Simulation summary

When Ti2RuNiBi2 in I-42d (on the lattice of Zr2RuNiBi2) is calculated with PBEsol, the bulk modulus is 86 GPa.
When Ni2B3 in P63/mmc is calculated with PBEsol, the bulk modulus is 250 GPa.
When SnHg3Se2Te2 in Cmm2 is calculated with PET-MAD-S 1.6+D3(BJ) (machine-learned potential), the bulk modulus is 32 GPa.
When monoclinic Fe₃Pt₈ in C2/m, no. 12 is calculated with EAM (force field), the bulk modulus is 272 GPa.
When tetragonal Al₄P₃Bi in I4̄2m, no. 121 is calculated with PET-OMAD-S (machine-learned potential), the bulk modulus is 69 GPa.
When cubic SrCu₃Sn₄O₁₂ in Im3̄, no. 204 is calculated with r2SCAN, the bulk modulus is 197 GPa.
We ran MACE-MPA-0 (machine-learned potential) on trigonal YLuAl₂O₆ in P3̄m1, no. 164 and found that its bulk modulus is 172 GPa.
When orthorhombic HfZr₂N₂ in Immm, no. 71 is calculated with PET-OMAD-S (machine-learned potential), the bulk modulus is 185 GPa.